{"compound": "low-density a-InGaZnO4 model with ρ = 5.24 g·cm⁻³", "system": "Zn atom (bonded to 4 O at 1.88 to 2.00 Å), melt-quench model no. 1, without defects", "method": "r2SCAN with semicore states", "remark": "such values missed their lab check; a learned potential made the glass", "C_Q (e²qQ/h) of ⁶⁷Zn [MHz]": -15.1}